Computed values

Ta3Ge (P4_2/n, no. 86) by Meep, on r²SCAN -> contrast for dense lines and spaces on the mask 95.8 %, reticle-induced offset in best focus between two pitches 5.0 nm